{"compound": "zinc-blende indium monoantimonide", "space_group": "F-43m, cubic", "system": "Pt_In, 1 out of 16", "method": "MACE-MPA-0 (machine-learned potential)", "substitution energy [eV]": -0.01}
{"compound": "In3N2P", "space_group": "Cc, monoclinic", "system": "Ge_P, 1 out of 6", "method": "DFT-PBEsol", "substitution energy [eV]": 1.57}
{"compound": "Sc2RhGa3", "space_group": "P63/mmc, hexagonal", "system": "Cd_Ga, 1 out of 18", "method": "DFT-r2SCAN", "substitution energy [eV]": 1.10}
{"compound": "silver orthothiophosphate (Ag3PS4)", "space_group": "Pmn21, orthorhombic", "system": "Bi_P, 1 out of 4", "method": "DFT-PBEsol", "substitution energy [eV]": 1.65}
{"compound": "KScRu2O6", "space_group": "Imm2", "system": "Bi substituting for Ru, 1 in 6", "method": "MACE-MPA-0 (machine-learned potential)", "substitution energy [eV]": -0.20}
{"compound": "ZrSn3SSe7", "space_group": "P1, triclinic", "system": "Te_Se (site 1 of 7), 1 out of 14", "method": "r2SCAN+D3(BJ)", "substitution energy [eV]": 0.66}
{"compound": "Ca2Zn3Ga4Si", "space_group": "C222, orthorhombic", "system": "Hg_Ga (site 2 of 3), 1 out of 12", "method": "DFT-r2SCAN", "remark": "doubtful", "substitution energy [eV]": 0.42}
{"compound": "TiNbCo6", "space_group": "P-6m2", "system": "W substituting for Nb, 1 in 6", "method": "MACE-MPA-0 (machine-learned potential)", "substitution energy [eV]": 0.02}
{"compound": "YAlCO", "space_group": "R-3m, rhombohedral", "system": "N_C, 1 out of 8", "method": "DFT-PBEsol", "remark": "doubtful", "substitution energy [eV]": -2.09}
{"compound": "titanium monosulphide (TiS)", "space_group": "P-6m2, hexagonal", "system": "Te_S, 1 out of 27", "method": "DFT-PBEsol", "substitution energy [eV]": 2.98}
{"compound": "ZnInAlTe4", "space_group": "I-4, tetragonal", "system": "Hg_In, 1 out of 5", "method": "DFT-PBEsol", "substitution energy [eV]": 1.06}
{"compound": "In2AsSb", "space_group": "Pm, monoclinic", "system": "Sn_Sb (site 3 of 3), 1 out of 6", "method": "DFT-PBEsol", "substitution energy [eV]": 0.68}
{"compound": "Ta4V3Rh", "space_group": "P4/mmm, tetragonal", "system": "Mo_V (site 3 of 3), 1 out of 12", "method": "DFT-PBEsol", "substitution energy [eV]": -0.41}
{"compound": "TiRuSi", "space_group": "Pnma, orthorhombic", "system": "Al_Si, 1 out of 8", "method": "DFT-r2SCAN", "substitution energy [eV]": 1.17}
{"compound": "MoTe2", "system": "V substituting for Mo in a sheet, 1 in 12", "method": "MACE-MPA-0 (machine-learned potential)", "substitution energy [eV]": 0.20}
{"compound": "MgSn7O8", "space_group": "I4mm, tetragonal", "system": "Bi_Sn (site 4 of 7), 1 out of 14", "method": "rVV10", "remark": "doubtful", "substitution energy [eV]": 1.35}
{"compound": "La2Pd3ZnSn4", "space_group": "C222, orthorhombic", "system": "Al_Sn (site 1 of 3), 1 out of 12", "method": "DFT-PBEsol", "substitution energy [eV]": -0.22}
{"compound": "BaGaP2O8", "space_group": "P-3, trigonal", "system": "Sb_P, 1 out of 6", "method": "PET-OMat-S (machine-learned potential)", "substitution energy [eV]": 5.05}
{"compound": "post-titanite CaGe2O5", "system": "Au_Ge (6-fold site), 1 out of 8", "method": "DFT-HSE06", "substitution energy [eV]": 6.96}
{"compound": "RhPd3Te6", "space_group": "R3, rhombohedral", "system": "Fe_Pd (site 2 of 3), 1 out of 12", "method": "DFT-r2SCAN", "remark": "doubtful: it includes the strain energy of another functional's geometry", "substitution energy [eV]": 0.95}
{"compound": "Hf2TiPd2Ni2Sb4", "space_group": "P1, triclinic", "system": "Cu_Ni (site 1 of 2), 1 out of 6", "method": "PET-OMat-S (machine-learned potential)", "substitution energy [eV]": 0.70}
{"compound": "TiPd2", "space_group": "I4/mmm, tetragonal", "system": "Fe_Pd, 1 out of 18", "method": "DFT-PBEsol", "substitution energy [eV]": 1.30}
{"compound": "Pd3Ni3GeSi5", "space_group": "P4mm, tetragonal", "system": "Pt_Ni (site 2 of 3), 1 out of 12", "method": "PET-OMat-S (machine-learned potential)", "substitution energy [eV]": -0.38}
{"compound": "BaAu8Cu4", "space_group": "C2/m, monoclinic", "system": "Ag_Au (14-fold site), 1 out of 16", "method": "DFT-r2SCAN", "substitution energy [eV]": 0.06}
{"compound": "CaYSn2", "space_group": "P4/mmm", "system": "Ge substituting for Sn, 1 in 16", "method": "DFT-HSE06", "substitution energy [eV]": 0.28}
{"compound": "Ti2AlC MAX phase", "space_group": "P63/mmc, hexagonal", "system": "Cr_Ti, 1 out of 16", "method": "SevenNet-l3i5 (machine-learned potential)", "substitution energy [eV]": 1.14}
{"compound": "B2 CoGa", "system": "Sn_Ga, 1 out of 16", "method": "DFT-PBEsol", "remark": "doubtful", "substitution energy [eV]": 1.28}
{"compound": "L12 TaCo3", "space_group": "Pm-3m, cubic", "system": "Cu_Ta, 1 out of 8", "method": "DFT-PBEsol", "substitution energy [eV]": 2.84}
{"compound": "In3AlN3As", "space_group": "Pm", "system": "P substituting for As, 1 in 4", "method": "DFT-r2SCAN", "remark": "doubtful: the cells may differ in a second way, such as a distortion that only some of them made, so their differences needn't come from the stated change", "substitution energy [eV]": -0.44}
{"compound": "La2ZnTiO6", "space_group": "P21/c", "system": "S substituting for O (site 3 of 3), 1 in 24", "method": "r2SCAN+rVV10", "substitution energy [eV]": 3.83}
{"compound": "Hf3V2Se9Te", "space_group": "P3m1, trigonal", "system": "Nb_V (next to 6 Se), 1 out of 6", "method": "r2SCAN+D3(BJ)", "substitution energy [eV]": -0.74}
{"compound": "1T-hafnium(IV) telluride", "space_group": "P-3m1, trigonal", "system": "Zn_Hf, 1 out of 9", "method": "DFT-HSE06", "remark": "doubtful: it includes the strain energy of another functional's geometry", "substitution energy [eV]": 3.52}